Q: What does PBE+U give for MnCr2As2O10 (space group Fddd, orthorhombic)?
A: The largest spin moment on one atom is 4.680 μB.

Task: estimate the PBE result for Ga3Al2InN3P3 (space group P31m, trigonal) (+3% biaxial strain in the (11-20) plane, other dimensions held).
Answer: energy relative to the unstrained cell 19.33 meV/atom and mean in-plane stress, positive in tension 6.357 GPa

Task: estimate the PBE+D3(BJ) result for AlBN2 (space group P-6m2) (at 1 GPa).
Answer: calculated smallest direct gap 2.270 eV

Task: estimate the PBEsol result for zinc-blende GaN (space group F-43m, cubic) (+1.5% uniaxial strain along [111]).
Answer: energy relative to the unstrained cell 2.795 meV/atom and uniaxial stress, positive in tension 5.378 GPa